Simulation summary

## post-reaction complex for the gas-phase ligand metathesis BBr3 + AlI3 → BBr2I + AlBrI2, singlet spin state
ωB97X-D3(BJ) results
length of the B–Br bond that is cleaved in the reaction: 4.36 angstrom
MBO of the B–Br bond that breaks in the reaction: 0.00
length of the Al–I bond that is cleaved in the reaction: 2.76 angstrom
MBO of the Al–I bond that breaks in the reaction: 0.50
r(B–I) for the bond made in the reaction: 2.14 angstrom
MBO of the B–I bond that forms in the reaction: 1.16